We ran r²SCAN+rVV10 on pyridine adsorbed on Si(111), with one OH on each top Si atom (coverage 0.87 per nm², intact) (remark: an idealized termination) and found that its vacuum level shift on adsorption is -0.51 eV.